DFT results

| Compound | Case | Theory | Remark | Activation energy relative to the separately adsorbed reactants [eV] |
|---|---|---|---|---|
| Langmuir–Hinshelwood step BH3* + F* → BH2* + HF* on the (211) surface of Ir precovered with 12.8 F per nm² | cell cross-section 1.09 nm^2 | r2SCAN+rVV10//rev-vdW-DF2 | the same calculation in rev-vdW-DF2 missed its lab check on clean surfaces' barriers; the layer rearranges into a higher form than its reference, and a lower one may exist | 0.25 |